First-principles data

Crystal & Symmetry & Case & Theory & Result \\
\hline
GeSiO$_4$ & #82 & - & r2SCAN & thermal-expansion term (dE_g/dT)_TE at 300 K -0.04 meV/K; lattice expansion contribution to the zero-point renormalization of the band gap -18 meV; thermal expansion contribution to the band gap renormalization at 300 K (including zero-point expansion) -22 meV \\
Zr$_3$O$_3$N$_2$ & #8 & electron transport & HSE06 with spin–orbit coupling & Seebeck coefficient α for a doping density of 1e+18/cm³ at 600 K -662 μV/K; Seebeck coefficient α for a doping density of 1e+19/cm³ at 600 K -464 μV/K; Seebeck coefficient α for a doping density of 1e+20/cm³ at 600 K -270 μV/K; Seebeck coefficient α for a doping density of 1e+21/cm³ at 600 K -111 μV/K \\
BaSb$_2$F$_{12}$ & #2 & - & r²SCAN+rVV10 & r.m.s. amplitude of vibration of barium parallel to the a axis at 298 K 0.108 angstrom; u$_{rms}$(Ba) along b at 298 K 0.105 angstrom; Ba c-axis RMS displacement at 298 K 0.119 angstrom; r.m.s. amplitude of vibration of antimony parallel to the a axis at 298 K 0.103 angstrom; u$_{rms}$(Sb) along b at 298 K 0.100 angstrom; Sb c-axis RMS displacement at 298 K 0.100 angstrom \\
BaSbO$_2$Cl & #63 & - & r2SCAN & r.m.s. amplitude of vibration of barium parallel to the a axis at 298 K 0.097 angstrom; u$_{rms}$(Ba) along b at 298 K 0.103 angstrom; Ba c-axis RMS displacement at 298 K 0.095 angstrom; r.m.s. amplitude of vibration of antimony parallel to the a axis at 298 K 0.097 angstrom; u$_{rms}$(Sb) along b at 298 K 0.094 angstrom; Sb c-axis RMS displacement at 298 K 0.076 angstrom \\